Calculated properties

With r²SCAN+rVV10, we obtain for Cs2HgI4 (P21/m) a calculated band-gap energy of 2.23 eV.

With HSE06, we obtain for GeSi9C10 (Cm) a calculated band-gap energy of 3.11 eV.

With r2SCAN, we obtain for double perovskite InBa2SbO6 a calculated band-gap energy of 1.66 eV.

With r2SCAN, we obtain for RuLaGe (P4/nmm) a calculated band-gap energy of 0.00 eV.